Simulation summary

With DFT (PBEsol), we obtain for cubic Na3Bi (remark: without LO-TO splitting) a highest-frequency Γ mode without LO–TO splitting of 152 cm⁻¹.
Calculations on a sheet of SnGe3S2Se2 with hybrid DFT (HSE06) yield a calculated band gap of 1.84 eV.
With DFT (PBEsol), we obtain for indium gallium selenide (InGaSe3) in No. 155 (remark: doubtful: the result may have an error that comes from the set-up or the analysis) a mean radius of the first coordination shell around the selenium site of 2.630 Å.
Calculations on Ga3V3N8 in P-6 with MACE-MPA-0 (machine-learned potential) yield a cell volume per atom of 13.3 Å³/atom.